HISS predicts that the (0 1 0) facet of Mg2CdS2Se in Cmc21, #36 (10.7 Å film) has an ionization potential (IP) of 7.14 eV.

OFR2 predicts that LaTiO3 in C2/m, #12 (remark: doubtful: it includes the strain energy of another functional's geometry) has an E_form of -3.34 eV atom⁻¹.

DFT (PBEsol) predicts that Ti4NbAl11 in P4mm, #99 has a D(E) averaged from about 0.4 eV below to about 0.4 eV above EF of 0.436 states/eV per atom.

r2SCAN+SOC gives Sc substituting for Nb in Zr4NbAu3 in P4/mmm (1 in 4) a D(E) averaged from about 0.4 eV below to about 0.4 eV above EF of 1.118 states/eV per atom.

HSE06 hybrid DFT predicts that the (0 1 0) facet of Ba2SrWO6 in C2/m, #12 (12.0 Å film) has an ionization potential (IP) of 5.78 eV.

MACE-MPA-0 (machine-learned potential) gives Co4PdAl5 in P4/mmm an arithmetic mean of the Voigt and Reuss shear moduli of 92.00 GPa, a Hill Young's modulus EH of 236.3 GPa, an elastic constant C11 of 282.5 GPa, an elastic constant C12 of 127.6 GPa, an elastic constant C13 of 144.4 GPa and an elastic constant C33 of 246.7 GPa.

DFT-LDA gives the (100) surface of Sc4GeO8 in C2/m (5.0 Å film) an ionization potential (IP) of 6.55 eV.

HSE06 hybrid DFT gives the (11-20) facet of Ti2NAs in R3m, #160 (7.8 Å film) a D(E) averaged from about 0.2 eV below to about 0.2 eV above EF of 0.232 states/eV per atom.

DFT (PBEsol) predicts that a neutral Ni vacancy (site 4 of 5) in Ni5Cu7 in Pmm2 (48-atom cell) has a D(E) averaged from about 0.4 eV below to about 0.4 eV above EF of 1.036 states/eV per atom, a spin polarization P close to the Fermi level of -15.58 %, a net μ_spin per cell of 3.334 Bohr magnetons and a maximum local spin moment of 0.353 Bohr magnetons.

PET-OMat-S (machine-learned potential) predicts that the point defect Fe_Sn in Cu3Sn in P63/mmc, #194 (1 in 6) has a substitutional energy of 1.02 eV.

r2SCAN meta-GGA gives GaIn3SbP2As in Cm, #8 an E_form of -0.30 eV atom⁻¹.

HSEsol gives a nanosheet of ZrTi2Sn2Se10 an E_vac − E_CBM of 5.29 eV.

rVV10 predicts that HfSeHI in R3m, #160 has a mean atomic volume of 21.1 Å^3/atom.

DFT (PBEsol) gives La2Ni3GaGe4 in P-4m2 a D(E) averaged from about 0.4 eV below to about 0.4 eV above EF of 0.434 states/eV per atom.

r2SCAN+rVV10 predicts that the (1 1 0) facet of Co2ZnAl3 in P4/mmm, #123 (8.1 Å film) has a D(E) averaged from about 0.2 eV below to about 0.2 eV above EF of 0.321 states/eV per atom, a spin polarization P close to the Fermi level of 27.70 % and a maximum local spin moment of 1.218 Bohr magnetons.

r2SCAN+SOC predicts that the (10-10) surface of Hf3C2N in P-3m1 (8.4 Å film) (remark: doubtful: it includes the strain energy of another functional's geometry) has a surface energy of 4.09 J m⁻².

r2SCAN+SOC predicts that La3Y6In9Bi2Te16 in P1, #1 (middle pair) (remark: doubtful: it includes the strain energy of another functional's geometry) has an energy of the pair relative to the two isolated defects of 0.059 eV.

GFN1-xTB (tight binding) predicts that NbWS4 in P2/m, #10 has a D(E) averaged from about 0.4 eV below to about 0.4 eV above EF of 0.701 states/eV per atom.

DFT (PBEsol) gives SrAuGa2Sn in Imm2, #44 a mean atomic volume of 22.7 Å^3/atom.

BEEF-vdW gives the neutral point defect V_Cu in Y2MnCuC in P4/mmm, #123 (30-atom cell, from the pure elements) (remark: not the ground state; doubtful: it includes the strain energy of another functional's geometry) a formation enthalpy of 1.22 eV.

MACE-MPA-0 (machine-learned potential) predicts that the (0 1 0) facet of K2SrCd2O4 in C2/m, #12 (5.6 Å film) has a surface energy of 0.61 J m⁻².

HSE06 hybrid DFT gives the (10-10) surface of SrPtZn in P-62m (6.3 Å film) a theoretical band gap Eg of 0.00 eV.

DFT (PBEsol) gives the (1 1 0) facet of FeBiO4 in I41md, #109 (7.3 Å film) (remark: doubtful: so small a gap may close between the k-points) a theoretical band gap Eg of 0.05 eV.

r2SCAN meta-GGA predicts that the point defect Br_S (site 1 of 3) in Sr2Hf3S8 in C2/m, #12 (1 in 16) has a substitutional energy of 0.96 eV.